Calculated properties

r²SCAN gives Cd3Pt in Pmmm (in the PtAu3 lattice) a ρ(300 K) of 4.5 μΩ-cm.
PET-MAD-S 1.6 (machine-learned potential) gives AgSeF6 in Fm-3m a G_VRH of 5.80 GPa, an aggregate Young's modulus Y (VRH) of 16.68 GPa, an elastic constant C11 of 79.11 GPa, an elastic constant C12 of 27.06 GPa, an elastic constant C44 of 0.53 GPa and a Poisson's ratio from the Hill-averaged bulk and shear moduli of 0.437.
r2SCAN+rVV10 gives AuSr2O4 in I4/mmm (in the Sr2CuO4 lattice) a density of states within about 0.2 eV of the Fermi energy of 0.085 states/eV per atom.
HISS gives sodium cyanide (NaCN) in Pnma a calculated Eg of 8.36 eV.
PBEsol gives Cd3In2GaP3Se3 in Cm (at 2 GPa) a lowest optical phonon frequency at Γ (imaginary shown as negative) of 39.72 1/cm.
r²SCAN predicts that PbCdF6 in R-3 (in the ZnPbF6 lattice) has an average distance from each atom to its closest neighbor of 2.080 Å and a mean Cd-site bond distance (CN = 6) of 2.196 Å.
PBEsol predicts that Mo6B3C in Amm2 has a density of states within about 0.2 eV of the Fermi energy of 0.495 states/eV per atom.
LDA gives GaCl in Cmcm (remark: doubtful: it relaxed to a cell whose proportions differ from the given one's by over 8%) an average volume per atom of 23.7 Å^3/atom.